Simulation summary

When Ta4W5 in P-3m1 is calculated with r²SCAN, the mean Bader atomic volume of tantalum is 14.7 Å3 and the mean Bader atomic volume of tungsten is 18.3 Å3.
We ran r²SCAN on Y2Ti2O7 in P21 and found that its mean Bader atomic volume of yttrium is 12.1 Å3, its mean Bader atomic volume of titanium is 6.9 Å3 and its mean Bader atomic volume of oxygen is 12.9 Å3.
When ScTi2Al3 in Imma is calculated with r²SCAN, the mean Bader atomic volume of scandium is 12.1 Å3, the mean Bader atomic volume of titanium is 13.5 Å3 and the mean Bader atomic volume of aluminum is 21.3 Å3.
When CaC2-type lutetium dicarbide in I4/mmm is calculated with r²SCAN, the mean Bader atomic volume of lutetium is 12.6 Å3 and the mean Bader atomic volume of carbon is 12.7 Å3.
We ran r²SCAN on Ba2In4Ga3Bi in P-4m2 and found that its mean Bader atomic volume of barium is 29.6 Å3, its mean Bader atomic volume of indium is 28.5 Å3, its mean Bader atomic volume of gallium is 26.0 Å3 and its mean Bader atomic volume of bismuth is 34.5 Å3.
We ran r²SCAN on LaY2Ir2PtZn3 in Amm2 and found that its mean Bader atomic volume of lanthanum is 20.2 Å3, its mean Bader atomic volume of yttrium is 14.9 Å3, its mean Bader atomic volume of iridium is 27.4 Å3, its mean Bader atomic volume of platinum is 25.2 Å3 and its mean Bader atomic volume of zinc is 15.8 Å3.
We ran r2SCAN+U on Zn2NpO2(PO4)2 in C2/m and found that its mean Bader atomic volume of zinc is 9.2 Å3, its mean Bader atomic volume of neptunium is 14.5 Å3, its mean Bader atomic volume of phosphorus is 2.8 Å3 and its mean Bader atomic volume of oxygen is 15.2 Å3.
We ran r2SCAN+rVV10 on C14H15NO in P-1 and found that its mean Bader atomic volume of carbon is 10.1 Å3, its mean Bader atomic volume of hydrogen is 6.4 Å3, its mean Bader atomic volume of oxygen is 14.4 Å3 and its mean Bader atomic volume of nitrogen is 10.4 Å3.
When W2Si in I4/mcm is calculated with r²SCAN, the mean Bader atomic volume of tungsten is 15.3 Å3 and the mean Bader atomic volume of silicon is 12.6 Å3.
When AmGeF7 in P21 is calculated with r²SCAN, the mean Bader atomic volume of americium is 17.2 Å3, the mean Bader atomic volume of germanium is 5.4 Å3 and the mean Bader atomic volume of fluorine is 14.5 Å3.
When Ti4RhC2Se in P-6m2 is calculated with r²SCAN, the mean Bader atomic volume of titanium is 8.9 Å3, the mean Bader atomic volume of rhodium is 21.6 Å3, the mean Bader atomic volume of carbon is 13.3 Å3 and the mean Bader atomic volume of selenium is 20.2 Å3.
We ran r²SCAN on Ba2Mg3AuSn4 in P-4m2 and found that its mean Bader atomic volume of barium is 29.4 Å3, its mean Bader atomic volume of magnesium is 8.4 Å3, its mean Bader atomic volume of gold is 30.7 Å3 and its mean Bader atomic volume of tin is 42.0 Å3.
When Ti3Cu4Ga4 in Immm is calculated with r²SCAN, the mean Bader atomic volume of titanium is 11.2 Å3, the mean Bader atomic volume of copper is 14.2 Å3 and the mean Bader atomic volume of gallium is 16.4 Å3.
We ran r²SCAN on InZr5S8 in C2/m and found that its mean Bader atomic volume of indium is 31.9 Å3, its mean Bader atomic volume of zirconium is 13.2 Å3 and its mean Bader atomic volume of sulfur is 26.4 Å3.
We ran r²SCAN on YPt2Al in Pnma and found that its mean Bader atomic volume of yttrium is 14.4 Å3, its mean Bader atomic volume of platinum is 26.1 Å3 and its mean Bader atomic volume of aluminum is 6.2 Å3.
When RbYbBr3 in Pnma is calculated with r2SCAN+rVV10, the mean Bader atomic volume of rubidium is 29.0 Å3, the mean Bader atomic volume of ytterbium is 16.9 Å3 and the mean Bader atomic volume of bromine is 41.2 Å3.
When Sr6Ca2Co3Fe5O24 in P2 is calculated with r2SCAN+U, the mean Bader atomic volume of strontium is 14.9 Å3, the mean Bader atomic volume of calcium is 11.8 Å3, the mean Bader atomic volume of cobalt is 7.0 Å3, the mean Bader atomic volume of iron is 6.6 Å3 and the mean Bader atomic volume of oxygen is 11.8 Å3.
We ran r2SCAN+rVV10 on Hf3CBi2 in Immm and found that its mean Bader atomic volume of hafnium is 16.3 Å3, its mean Bader atomic volume of carbon is 13.4 Å3 and its mean Bader atomic volume of bismuth is 36.2 Å3.
When Bi3S4 in C2/m is calculated with r2SCAN+rVV10, the mean Bader atomic volume of bismuth is 24.0 Å3 and the mean Bader atomic volume of sulfur is 30.3 Å3.
We ran r2SCAN+U on Li4AlCr3O8 in P2/m and found that its mean Bader atomic volume of lithium is 2.9 Å3, its mean Bader atomic volume of aluminum is 3.1 Å3, its mean Bader atomic volume of chromium is 7.5 Å3 and its mean Bader atomic volume of oxygen is 12.5 Å3.
When MnSi2O5 in C2/c is calculated with r2SCAN+U, the mean Bader atomic volume of manganese is 10.3 Å3, the mean Bader atomic volume of silicon is 2.6 Å3 and the mean Bader atomic volume of oxygen is 12.4 Å3.
We ran r²SCAN on Ti3Nb2In3 in Immm and found that its mean Bader atomic volume of titanium is 13.6 Å3, its mean Bader atomic volume of niobium is 19.6 Å3 and its mean Bader atomic volume of indium is 24.0 Å3.
We ran r2SCAN+rVV10 on Cs5KH6 in C2/m and found that its mean Bader atomic volume of cesium is 41.7 Å3, its mean Bader atomic volume of potassium is 25.4 Å3 and its mean Bader atomic volume of hydrogen is 20.0 Å3.
We ran r2SCAN+U+rVV10 on C4H14N2O10Te2V2 in P21/c and found that its mean Bader atomic volume of nitrogen is 13.0 Å3, its mean Bader atomic volume of hydrogen is 4.4 Å3, its mean Bader atomic volume of vanadium is 7.2 Å3, its mean Bader atomic volume of carbon is 8.2 Å3, its mean Bader atomic volume of oxygen is 15.6 Å3 and its mean Bader atomic volume of tellurium is 17.6 Å3.
When V3Sb2 in C2/m is calculated with r²SCAN, the mean Bader atomic volume of vanadium is 12.5 Å3 and the mean Bader atomic volume of antimony is 28.1 Å3.
We ran r²SCAN on HfZr3Sn2 in P-4m2 and found that its mean Bader atomic volume of hafnium is 19.9 Å3, its mean Bader atomic volume of zirconium is 18.1 Å3 and its mean Bader atomic volume of tin is 31.5 Å3.
When NpPt5Si in P4/mmm is calculated with r²SCAN, the mean Bader atomic volume of neptunium is 16.3 Å3, the mean Bader atomic volume of platinum is 18.7 Å3 and the mean Bader atomic volume of silicon is 8.1 Å3.
When BaSr8Au4 in C2/m is calculated with r²SCAN, the mean Bader atomic volume of barium is 65.2 Å3, the mean Bader atomic volume of strontium is 33.8 Å3 and the mean Bader atomic volume of gold is 59.4 Å3.
We ran r²SCAN on Ag6MgS4 in P42/nmc and found that its mean Bader atomic volume of silver is 21.6 Å3, its mean Bader atomic volume of magnesium is 6.1 Å3 and its mean Bader atomic volume of sulfur is 25.4 Å3.
We ran r²SCAN on Ag2Au5Ge2 in P-1 and found that its mean Bader atomic volume of silver is 17.4 Å3, its mean Bader atomic volume of gold is 19.5 Å3 and its mean Bader atomic volume of germanium is 15.8 Å3.
When La2ZnSe4 in Fd-3m is calculated with r2SCAN+rVV10, the mean Bader atomic volume of lanthanum is 21.9 Å3, the mean Bader atomic volume of zinc is 16.1 Å3 and the mean Bader atomic volume of selenium is 37.5 Å3.
We ran r2SCAN+rVV10 on La3SbS5Cl2 in Cc and found that its mean Bader atomic volume of lanthanum is 20.6 Å3, its mean Bader atomic volume of antimony is 21.1 Å3, its mean Bader atomic volume of sulfur is 27.4 Å3 and its mean Bader atomic volume of chlorine is 29.2 Å3.